DFT results

Calculations on monoclinic Nb4Cu2O11 (space group C2/c) with r2SCAN+U yield a density of 5.34 g/cm^3 and an energy above the convex hull of competing phases of 37 meV atom⁻¹.